Simulation summary

We ran r²SCAN on Na₂CaLuF₈ (I-4m2) and found that its net magnetization is 0.08 μB per atom.
When KCaCrCl6 (P-31c) is calculated with r²SCAN+U+rVV10, the net magnetization is 0.33 μB per atom.
We ran r²SCAN on MoZn₂Al (P4/mmm) and found that its net magnetization is 0.12 μB per atom.
When KNa₄FeO₄ (Pbca) is calculated with r²SCAN+U, the net magnetization is 0.00 μB per atom.
When UAs₂ (P4/nmm) is calculated with r²SCAN, the net magnetization is 0.00 μB per atom.
When U3Pt3Sn4 (I-43d) is calculated with r²SCAN, the net magnetization is 0.00 μB per atom.
We ran r²SCAN on LaMn2GeP (I4mm) and found that its net magnetization is 0.00 μB per atom.
When K₄U₃TiS₈ (R-3m) is calculated with r²SCAN+rVV10, the net magnetization is 0.00 μB per atom.
We ran r²SCAN+U on CrW₂O₆ (P3) and found that its net magnetization is 0.67 μB per atom.
When Ni₃RhO₆ (R-3) is calculated with r²SCAN+U, the net magnetization is 0.30 μB per atom.
We ran r²SCAN+U on SrLaVO₄ (I4mm) and found that its net magnetization is 0.00 μB per atom.
We ran r²SCAN on BiSnIrO₆ (P-31c) and found that its net magnetization is 0.22 μB per atom.
When VCoAs (F-43m) is calculated with r²SCAN, the net magnetization is 0.33 μB per atom.
When Sc₄ZrCo (P4/mmm) is calculated with r²SCAN, the net magnetization is 0.18 μB per atom.
We ran r²SCAN on Y6Sc2Zn (P42/mnm) and found that its net magnetization is 0.00 μB per atom.
When Cu₂MoO₄(SeO₃) (P2₁/c) is calculated with r²SCAN+rVV10, the net magnetization is 0.00 μB per atom.
We ran r²SCAN+U+rVV10 on CsMo₃Br₃Cl₄ (P-31c) and found that its net magnetization is 0.00 μB per atom.
We ran r²SCAN+rVV10 on Pa₂I₈Cl (C2/m) and found that its net magnetization is 0.09 μB per atom.
We ran r²SCAN+rVV10 on Mg₂MnTe₃ (Cc) and found that its net magnetization is 0.00 μB per atom.
We ran r²SCAN on RuRh₅Pt₆ (Immm) and found that its net magnetization is 0.00 μB per atom.
We ran r²SCAN+U+rVV10 on C₁₀H₁₂Cl₆FeO₈Ru₂ (P2₁/c) and found that its net magnetization is 0.10 μB per atom.
We ran r²SCAN+rVV10 on KEuS₂ (R-3m) and found that its net magnetization is 1.50 μB per atom.
We ran r²SCAN on Zr₆MnAl₂ (P-62m) and found that its net magnetization is 0.00 μB per atom.
When PbUTaS₆ (P-31c) is calculated with r²SCAN+rVV10, the net magnetization is 0.00 μB per atom.